{"compound": "V2GaC MAX phase", "system": "-1% uniaxial strain along [1-100]", "method": "DFT-HSE06", "calculated energy gap [eV]": 0.00}
{"compound": "FeCo2B", "space_group": "Pnma", "system": "+0.5% biaxial strain in the (100) plane", "method": "MACE-MPA-0 (machine-learned potential)", "strain energy Es [meV/atom]": 0.463, "average in-plane stress (tensile positive) [GPa]": 1.549}
{"compound": "chalcopyrite AgGaTe2", "method": "DFT-r2SCAN", "cell length a [Å]": 6.356, "unit-cell edge length c [Å]": 12.14, "ρ_calc [g/cc]": 5.863, "mean distance to the closest neighbouring atom [Å]": 2.678, "experiment": "a = 6.301, c = 11.96 Å (chalcopyrite, 298 K), density 6.05 g/cm³ (chalcopyrite, X-ray)"}
{"compound": "Ti2V3Cu", "space_group": "R-3m", "method": "DFT-r2SCAN", "bulk modulus B0 [GPa]": 162}
{"compound": "Mn2PdNiSb2", "space_group": "R3m", "method": "MACE-MPA-0 (machine-learned potential)", "stiffness matrix element C44 [GPa]": 35.76, "VRH Poisson's ratio": 0.333, "polycrystalline longitudinal elastic wave velocity vl [km/s]": 4.359, "aggregate shear-wave velocity VS [km/s]": 2.180, "ΘD (elastic) [K]": 274.1}
{"compound": "C4H10N2Se4", "space_group": "P2_1/c", "method": "rVV10", "calculated energy gap [eV]": 0.00}
{"compound": "SnGe5Pb2", "space_group": "Pmm2", "method": "vdW-DF3-opt2", "remark": "doubtful: it includes the strain energy of another functional's geometry", "ΔHf [eV atom⁻¹]": 0.18}
{"compound": "Ge5Si5C4", "space_group": "R3m", "system": "at 2 GPa", "method": "MACE-MPA-0 (machine-learned potential)", "mean atomic volume [Å³ per atom]": 15.1}
{"compound": "Sr2MgPb3", "space_group": "Cm", "method": "DFT (LDA)", "calculated energy gap [eV]": 0.00}
{"compound": "SrPdCu4", "space_group": "P-6m2", "system": "-1.5% biaxial strain in the (0001) plane", "method": "DFT-r2SCAN", "strain component in the direction normal to (0001) [%]": 1.177}
{"compound": "NbW2S6", "space_group": "Cm", "system": "on the lattice of NbW2Se6", "method": "DFT-r2SCAN", "density of electronic states g(E) within roughly 0.2 eV on either side of the Fermi level [states/eV per atom]": 0.253}
{"compound": "InMnI3", "space_group": "C2/m", "method": "r2SCAN+rVV10", "harmonic mean of the directional hole effective masses [m_e]": 0.592, "highest spin moment of any atom [μ_B]": 4.420}
{"compound": "CdHg3Zn3Te7", "space_group": "R3m", "method": "PET-MAD-S 1.6 (machine-learned potential)", "ΔHf [eV atom⁻¹]": -0.41}
{"compound": "SrIn2O4", "space_group": "C2/m", "method": "DFT-r2SCAN", "remark": "doubtful: it includes the strain energy of another functional's geometry", "ΔHf [eV atom⁻¹]": -2.08}
{"compound": "InGa2BAs4", "space_group": "P-4m2", "method": "MACE-MPA-0 (machine-learned potential)", "ΔHf [eV atom⁻¹]": -0.07}
{"compound": "HgMgSeTe", "space_group": "Pmn21", "method": "SevenNet-l3i5 (machine-learned potential)", "minimum optical phonon frequency ω_min at the Γ point (imaginary modes negative) [cm⁻¹]": 15.94}
{"compound": "Al2TiN3", "space_group": "Cmmm", "method": "MACE-MPA-0 (machine-learned potential)", "GH [GPa]": 143.4, "Young's modulus (Voigt–Reuss–Hill average) [GPa]": 358.5, "VRH Poisson's ratio": 0.249, "polycrystalline longitudinal elastic wave velocity vl [km/s]": 9.835, "aggregate shear-wave velocity VS [km/s]": 5.682, "ΘD (elastic) [K]": 904.2}
{"compound": "HfCr2In", "space_group": "P4/mmm", "method": "SCAN", "remark": "not the ground state", "mean atomic volume [Å³ per atom]": 16.8}
{"compound": "NiMoF6", "space_group": "R-3", "system": "+2.4% uniaxial strain along [0001]", "method": "M06-SX", "calculated lowest direct bandgap [eV]": 2.941, "highest spin moment of any atom [μ_B]": 1.831}
{"compound": "SnPb4S3Se2", "space_group": "I4/mmm", "method": "PBE0", "calculated lowest direct bandgap [eV]": 0.829}
{"compound": "Mg2Cd2ZnS5", "space_group": "P1", "system": "P1 order with 60% unlike pairs", "method": "DFT-HSE06", "mean atomic volume [Å³ per atom]": 23.1}
{"compound": "Nb3V2Te4", "space_group": "Cm", "method": "DFT-PBEsol", "mean distance d_avg of the 7 nearest atoms from the V site [Å]": 2.755}
{"compound": "Ba3CoC4", "space_group": "C2/m", "method": "DFT-r2SCAN", "ΘD (elastic) [K]": 210.5}
{"compound": "SrCoAlO6", "space_group": "P-31c", "method": "DFT-r2SCAN", "remark": "doubtful: two programs disagree under PBEsol", "magnetic moment [Bohr magnetons per atom]": 0.44}